Calculated properties

Formula; Space group; Case; Functional; Remark; Result
CuAu-ordered AlGaN₂; -; -; GGA-PBEsol; -; cell volume per atom 10.9 Å3/atom
PdLuAs; Pnma; -; PET-OMat-S (machine-learned potential); -; θ_D from the mean sound velocity 272.9 K
Ge₅C; P2₁; +1.5% strain applied along the [010] axis; HISS; doubtful: it relaxed to a cell whose proportions differ from the given one's by over 8%; "D(E) averaged from about 0.4 eV below to about 0.4 eV above E_F 0.049 states/eV per atom; ΔE vs. the undeformed cell 1.118 meV atom⁻¹; σ (uniaxial, tension positive) 1.458 GPa"
WPd2; I4/mmm; -; HSE06; doubtful: it includes the strain energy of another functional's geometry; enthalpy of formation 0.07 eV per atom